Computed values

InNi2Zr2 in P42/mnm
functional: r²SCAN
formation energy: -0.55 eV per atom

Br4Pd in Cmmm
functional: rev-vdW-DF2
magnetization M: 0.00 μB/atom

AgAs2In3Te2 in Pmc21
functional: r2SCAN+rVV10
V/N: 30.7 Å^3/atom

CoTaTe in P4/nmm
functional: r2SCAN+rVV10
remark: the magnetic order is undecided
magnetization M: 0.19 μB/atom

BiPbRh4Sb2 in Pm
functional: r²SCAN
V/N: 19.7 Å^3/atom

TbRhPtGe in Pna21
functional: GGA-PBE
formation energy: -0.94 eV per atom

Cr2FeKO8 in C2/m
functional: r2SCAN+U
K insertion capacity: 73 mAh/g
magnitude of the volume change per added K atom: 14.8 Å³
average voltage V_ave on K uptake: 2.95 V

B4Dy2OsRe in Pmn21
functional: GGA-PBE
density: 12.27 g/cc
energy relative to competing phases: 7 meV atom⁻¹
density of states at the Fermi level: 0.53 per eV per atom

Au3In2Bi in P63mc
functional: r²SCAN
formation energy: -0.14 eV per atom

LaInBr4 in I41/amd
functional: HSE06
computed bandgap energy: 3.16 eV

Cr2H5V in P63/mmc
functional: r²SCAN
V/N: 6.6 Å^3/atom

Hf3Pt3Sb4 in I-43d
functional: HSE06
computed min. direct gap: 1.49 eV

Ruddlesden-Popper Sr3Fe2O6 in I4/mmm
functional: r²SCAN
V/N: 13.7 Å^3/atom

CdI2 in P42/nmc
functional: GGA-PBE
formation energy: -0.62 eV per atom
observed: CdI2 (phase not stated): formation enthalpy -203 kJ/mol (298 K)

Cl6CoCs2V in P-3m1
functional: r²SCAN
magnetization M: 0.00 μB/atom

Al2Pt3Zr3 in P63/mcm
functional: r²SCAN
density: 10.54 g/cc
energy relative to competing phases: 69 meV atom⁻¹
cohesive energy: 6.25 eV per atom
density of states at the Fermi level: 0.58 per eV per atom